Computed values

When ScAlSi2O7 in C2 is calculated with PBE, the hole eff. mass (directional harmonic avg.) is 2.422 mₑ.